Calculated properties

## titanium disilicide (No. 70), random distribution of interstitial hydrogen, defect-to-lattice-site ratio 11.9:100, frozen ions, orientationally averaged
LDA + Kubo-Greenwood on PBEsol geometries results
remark: not checked against measurements; the extrapolation to zero broadening is over 20% unsure
residual (zero-temperature) resistivity: 17.3 μΩ-cm
ratio of residual resistivity ρ<sub>0</sub> to defect content: 1.5 μΩ cm per % of sites

## tantalum heminitride (No. 164), random distribution of nitrogen vacancies, mean over directions with stationary atoms, defect-to-lattice-site ratio 12.1:100, or 36% of the nitrogen positions
LDA + Kubo-Greenwood on PBEsol geometries results
remark: not checked against measurements; a cell changed shape, which a film might not allow
residual (zero-temperature) resistivity: 131 μΩ-cm
ratio of residual resistivity ρ<sub>0</sub> to defect content: 11 μΩ cm per % of sites

## elemental ruthenium (No. 194), randomly distributed substitutional Al on Ru sites, defect-to-lattice-site ratio 12.0:100, frozen ions, orientationally averaged
PBEsol + Kubo-Greenwood results
remark: not checked against measurements
residual (zero-temperature) resistivity: 72.3 μΩ-cm
ratio of residual resistivity ρ<sub>0</sub> to defect content: 6.0 μΩ cm per % of sites

## amorphous Ta30Si45N25, melt-quenched, atoms at rest
r2SCAN + Kubo-Greenwood on PBEsol geometries results
remark: this method missed its lab check on glasses; such Si-rich glasses come out far too low; a learned potential made the glass
residual electrical resistivity ρ<sub>res</sub>: 286 μΩ-cm

## trivanadium silicide (No. 223), random distribution of vanadium vacancies, mean over directions with stationary atoms, defect-to-lattice-site ratio 6.2:100, or 8% of the vanadium positions
LDA + Kubo-Greenwood on PBEsol geometries results
remark: not checked against measurements
residual (zero-temperature) resistivity: 104 μΩ-cm
ratio of residual resistivity ρ<sub>0</sub> to defect content: 17 μΩ cm per % of sites

## trimolybdenum silicide (No. 223), disorder due to antisite defects, LRO parameter 0.75, ordered = 1, random = 0, no phonons, orientation-averaged
LDA + Kubo-Greenwood on PBEsol geometries results
remark: not checked against measurements
residual (zero-temperature) resistivity: 97.2 μΩ-cm

## copper dialuminide (No. 140), random distribution of aluminum vacancies, mean over directions with stationary atoms, defect-to-lattice-site ratio 11.9:100, or 18% of the aluminum positions
r2SCAN + Kubo-Greenwood on PBEsol geometries results
remark: not checked against measurements; the lattice partly rebuilt itself on relaxing; a cell changed shape, which a film might not allow
residual (zero-temperature) resistivity: 43.0 μΩ-cm
ratio of residual resistivity ρ<sub>0</sub> to defect content: 3.6 μΩ cm per % of sites

## Pt<sub>2</sub>Si in amorphous form, prepared by melt quenching, static atoms
PBEsol + Kubo-Greenwood results
remark: the same calculation in r2SCAN missed its lab check on glasses; even the perfect host changes shape in PBEsol, so it may not keep this structure; a learned potential made the glass
residual electrical resistivity ρ<sub>res</sub>: 159 μΩ-cm